We ran r2SCAN, from the Fermi surface on Pb2SnAs2 [R-3m] and found that its r2SCAN mean plasma frequency ω_p is 3.96 eV. When Mg₂HfIr₂Au [P4/mmm, No. 123] is calculated with PBEsol, the cell volume per atom is 16 Å^3/atom. We ran r2SCAN on Cs₄BaSr₃Sb₃AsO₁₂ [R3, No. 146] and found that its elastic shear modulus is 10 GPa and its modulus of elasticity is 27 GPa. We ran r2SCAN on SrRh₂O₄ [P2/c, No. 13] and found that its magnetic moment is 0.0 Bohr magnetons per atom. When Be₅CN₂ [I4̄m2, No. 119] is calculated with HSE06, the theoretical electronic band gap is 3.0 eV. We ran HSE06 on Zr3TiNb4O12N4 [P1] and found that its magnetic moment is 0.0 Bohr magnetons per atom. We ran r2SCAN on Ag₃Au₃In [Ama2, No. 40] and found that its E_form is -0.1 eV per atom. When GdAuO3 [Pbcm] is calculated with HSE06, on the structure from r2SCAN, the ion-clamped dielectric constant from the HSE06 hybrid functional is 4.92.